[PBEsol] AgGa₇Al₈Sb₁₆ (P1): volumetric mass density = 4.95 g/cc, energy relative to competing phases = 41 meV atom⁻¹, density of states at the Fermi level = 0.27 per eV per atom